GGA-PBEsol run on tetragonal PdIr₂Zr (space group P4/mmm, No. 123) finished: elastic Debye temperature = 398.9 K
SevenNet-l3i5 (machine-learned potential) run on tetragonal InPdTi₂ (space group P4/mmm, No. 123) (remark: without LO-TO splitting) finished: top optical phonon = 224 cm⁻¹
HSE run on orthorhombic Sn₃Mo₂Si (space group Fmm2, No. 42) finished: density of states within about 0.2 eV of the Fermi level = 0.247 states/eV per atom
GGA-PBEsol run on tetragonal AlNbHf₂ (space group P4/mmm, No. 123) finished: energy of formation = -0.20 eV per atom
LDA run on Zn2Si2SbAs3 (space group C2) finished: energy of formation = -0.10 eV per atom
SevenNet-0 (machine-learned potential) run on tetragonal AlPdYSi₂ (space group I4̄m2, No. 119) (remark: without LO-TO splitting) finished: top optical phonon = 436 cm⁻¹
GGA-PBEsol run on Ta2Ir (space group I4/mcm) finished: resistivity at 300 K = 69.6 μΩ cm
GGA-PBEsol run on L12-ordered CuAu₃, -4.5% [111] uniaxial strain, lateral dimensions fixed finished: lowest optical phonon at the zone centre (negative if imaginary) = 90.88 cm⁻¹
WC run on orthorhombic AgLiTe (space group Cmme, No. 67) (remark: doubtful: it includes the strain energy of another functional's geometry) finished: energy of formation = -0.41 eV per atom
GGA-PBEsol run on Ba2TaO4 (space group I4/mmm), at 6 GPa finished: lowest optical phonon at the zone centre (negative if imaginary) = 98.44 cm⁻¹
PET-OMAD-S (machine-learned potential) run on hexagonal ScHf₂N (space group P6₃/mmc, No. 194), under uniaxial strain of +1.2% in the [112̄0] direction (remark: without LO-TO splitting) finished: top optical phonon = 505 cm⁻¹
PBEsol+D3(BJ) run on orthorhombic Cu₃BaO₄ (space group Cmmm, No. 65), under biaxial strain of +3% in the (010) plane, other dimensions fixed finished: density of states within about 0.2 eV of the Fermi level = 0.341 states/eV per atom, spin polarisation near the Fermi level = 1.04 %, largest spin moment on one atom = 0.218 μB